Calculated properties

Crystal	Space group	System	Theory	Remark	Result
TaV₂N₃	R32	using the TaW₂N₃ cell parameters	r2SCAN+SOC	-	computed E_g 0.00 eV
Sr₂ThLi₂Se₅	C2/m	-	PBEsol	-	volume 25.4 Å^3/atom
HfAgGa	Amm2	-	HSE06	-	volume 18.1 Å^3/atom
Sc3H2FBr3I3	Cm	-	vdW-DF2	doubtful	electron effective mass 2.62 m_0
Mg₂LaYPd₂Si₄	C222	-	PET-OMAD-S (machine-learned potential)	-	volume 18.2 Å^3/atom
K₃MgCdBiO₆	C2	using the K₃MgCoBiO₆ cell parameters	PBEsol	-	lowest zone-center optical phonon frequency (negative if imaginary) 96.30 cm⁻¹
Hf₂Te₂Se₅S₃	P1	-	RS-DDH	-	computed E_g 1.00 eV
Na₂MnO₂	P3̄m1	-	PBEsol+DMFT	-	computed E_g 0.00 eV